Computed values

Formula, System, Method, "Impurity acceptor level depth, measured from the closest band edge [eV]"
6H-silicon carbide, B-on-Si substitution, "derived from HSE06, and from the study of a defect (r2SCAN, against HSE06's band edges, with one trapped carrier's self-interaction removed)", 0.42